First-principles data

We ran DFT-HSE06 on Ir2ZnGe (space group P4/mmm, #123) and found that its formation energy per atom is -0.3 eV per atom.
When Sc6YBiO12 (space group R-3, #148) is calculated with TPSS (remark: doubtful: it includes the strain energy of another functional's geometry), the formation energy per atom is -3.2 eV per atom.
When Pt2Si2S3O3 (space group Cm, #8) is calculated with SCAN+rVV10, the formation energy per atom is -1.2 eV per atom.
We ran DFT-HSE06 on MgZnAl (space group I4mm, #107) and found that its formation energy per atom is 0.0 eV per atom.
We ran DFT-HSE06 on Sr2TiAlO6 (space group Fm-3m, #225) (remark: doubtful: it includes the strain energy of another functional's geometry) and found that its formation energy per atom is -2.9 eV per atom.
When W4SiGe7 (space group Imm2) is calculated with DFT-PBEsol, the formation energy per atom is -0.1 eV per atom.
When MgZr3Ir2NiAl2 (space group Amm2) is calculated with DFT-PBEsol, the formation energy per atom is -0.7 eV per atom.
We ran OFR2 on LiMgCuSn (space group F-43m, #216) and found that its formation energy per atom is -0.2 eV per atom.
We ran optPBE-vdW on Cu8Al (space group I4/mmm, #139) and found that its formation energy per atom is -0.1 eV per atom.
When SrIn2S4 (space group I422, #97) is calculated with DFT-PBEsol, the formation energy per atom is -1.0 eV per atom.
When LaHfNi2 (space group Amm2) is calculated with DFT-PBEsol, the formation energy per atom is -0.3 eV per atom.
When In3GaBNP4 (space group Cm, #8) is calculated with PET-OMAD-S (machine-learned potential), the formation energy per atom is -0.1 eV per atom.
When TiW2Pt (space group Ama2, #40) is calculated with optB88-vdW, the formation energy per atom is -0.3 eV per atom.
When TiTaSi2 (space group Pmc21, #26) is calculated with TPSS, the formation energy per atom is -0.7 eV per atom.
When TaPdS2 (space group P-6m2) is calculated with OFR2, the formation energy per atom is -0.8 eV per atom.
We ran vdW-DF3-opt2 on MgAl2Se4 (space group R-3m, #166) and found that its formation energy per atom is -1.0 eV per atom.
When inverse Heusler Fe2CoSi (space group F-43m) is calculated with DFT-HSE06 (remark: doubtful), the formation energy per atom is -0.2 eV per atom.
When antiperovskite La3InO (space group Pm-3m) is calculated with WC, the formation energy per atom is -1.5 eV per atom.
When RbSr2TlI6 (space group R3, #146) is calculated with DFT-r2SCAN, the formation energy per atom is -1.8 eV per atom.
When Mg4Se7O (space group R3, #146) is calculated with DFT (LDA) (remark: doubtful: it includes the strain energy of another functional's geometry), the formation energy per atom is -1.0 eV per atom.
When K2VI3F (space group Immm, #71) is calculated with DFT-r2SCAN, the formation energy per atom is -1.8 eV per atom.
When ordered Zn0.5Cd0.25Hg0.25S (space group P-42m, #111) is calculated with DFT-PBEsol, the formation energy per atom is -0.6 eV per atom.
When CaCoPH (space group R-3m, #166) is calculated with DFT-HSE06, the formation energy per atom is -0.4 eV per atom.
When IrPt3 (space group Pmmm, #47) is calculated with DFT-PBEsol, the formation energy per atom is 0.1 eV per atom.